Compound; Symmetry; System; Method; Remark; Result
SrAgSb; P63/mmc; (10-12) surface; the study of adsorption in HSE06 (starting from r²SCAN's structures); at this coverage; "HSE06-calculated sulfur adsorption energy ΔE_S -0.64 eV; difference in adsorption energies (O minus S) at the HSE06 level 1.00 eV"
rhombohedral thallium arsenic selenide (Tl₃AsSe₃); R3m; (11-20)-oriented surface; the study of adsorption in HSE06 (starting from r²SCAN+rVV10's structures); -; HSE06-calculated sulfur adsorption energy ΔE_S 0.31 eV
monoclinic Ca-Cu-Ga compound CaCuGa; C2/m; (0 0 1)-oriented surface; the study of adsorption in HSE06 (starting from r²SCAN's structures); -; HSE06-calculated sulfur adsorption energy ΔE_S -1.797 eV
orthorhombic Ba-Ag compound Ba₃Ag₁₁; Immm; (1 2 3)-oriented surface; the study of adsorption in HSE06 (starting from r²SCAN's structures); -; HSE06-calculated sulfur adsorption energy ΔE_S -1.704 eV
monoclinic Li-Ag-Cd compound Li₆Ag₅Cd; C2/m; (1 0 -1)-oriented surface; the study of adsorption in HSE06 (starting from r²SCAN's structures); -; HSE06-calculated sulfur adsorption energy ΔE_S -1.50 eV
ScCu3; Pm-3m; (100) surface; the study of adsorption in HSE06 (starting from r²SCAN's structures); -; HSE06-calculated sulfur adsorption energy ΔE_S -2.973 eV
B3 beryllium telluride; -; (1 1 0)-oriented surface; the study of adsorption in HSE06 (starting from r²SCAN's structures); -; HSE06-calculated sulfur adsorption energy ΔE_S 0.34 eV
tetragonal Ca-Cu-Ga compound CaCu₂Ga₂; I4/mmm; (1 0 3)-oriented surface; the study of adsorption in HSE06 (starting from r²SCAN's structures); -; HSE06-calculated sulfur adsorption energy ΔE_S -1.639 eV
L12 Cu3Al; Pm-3m; (111) surface; the study of adsorption in HSE06 (starting from r²SCAN's structures); -; HSE06-calculated sulfur adsorption energy ΔE_S -1.15 eV
ε1-copper germanide; -; (1 0 0)-oriented surface; the study of adsorption in HSE06 (starting from r²SCAN's structures); -; HSE06-calculated sulfur adsorption energy ΔE_S -0.423 eV
monoclinic digallium tritelluride (Ga₂Te₃); Cc; (0 1 0)-oriented surface; the study of adsorption in HSE06 (starting from r²SCAN+rVV10's structures); -; HSE06-calculated sulfur adsorption energy ΔE_S 0.34 eV
monoclinic Ag₂GeHgSe₃Te; Cm; (0 0 1)-oriented surface; the study of adsorption in HSE06 (starting from r²SCAN+rVV10's structures); on one of two sides that nearly tie; "HSE06-calculated sulfur adsorption energy ΔE_S 1.06 eV; difference in adsorption energies (O minus S) at the HSE06 level 0.73 eV"
L12 Cu₃Pd; -; (1 1 1)-oriented surface; the study of adsorption in HSE06 (starting from r²SCAN's structures); -; HSE06-calculated sulfur adsorption energy ΔE_S -0.883 eV
monoclinic CaCd₂Te₃ (calcium cadmium telluride); Cc; (0 1 0)-oriented surface; the study of adsorption in HSE06 (starting from r²SCAN+rVV10's structures); -; HSE06-calculated sulfur adsorption energy ΔE_S 0.19 eV
tetragonal Li-Cu compound LiCu₃; I4/mmm; (1 1 2)-oriented surface; the study of adsorption in HSE06 (starting from r²SCAN's structures); -; HSE06-calculated sulfur adsorption energy ΔE_S -1.588 eV